{"formula": "BaHgS2", "sg": "I4/mcm", "xc": "GGA-PBEsol", "ΔH_f [eV/atom]": -1.14}
{"formula": "AuCu3-type YbSn3", "experimental value": "formation enthalpy -42.1 kcal/mol (AuCu3 type)", "xc": "r²SCAN", "ΔH_f [eV/atom]": -0.42}
{"formula": "NaCaSnCl5", "sg": "Cm", "xc": "r2SCAN+rVV10", "ΔH_f [eV/atom]": -1.97}
{"formula": "W3Si4O8S6", "sg": "P-1", "xc": "r2SCAN+rVV10", "ΔH_f [eV/atom]": -2.10}